- MgPd₅P₄ (space group I4/mcm): r2SCAN+rVV10 volume per atom 15.4 A^3/atom
- LuFeC (space group P4₂/mmc): PBEsol volume per atom 13.9 A^3/atom